Compound  Theory  Result
film of Fm-3m scandium dodecaboride (110) on P4/mbm Mo₃B₂(110)  r2SCAN+rVV10  interface separation energy 5.09 J m⁻²; d_min (film–substrate) 2.19 Å; work function difference (ScB₁₂ minus Mo₃B₂) -0.05 eV
film of I4/mcm ditungsten boride (101) on P6₃/mmc lanthanum(0001)  r2SCAN+rVV10  interface separation energy 3.39 J m⁻²; d_min (film–substrate) 2.64 Å; work function difference (W₂B minus La) 1.14 eV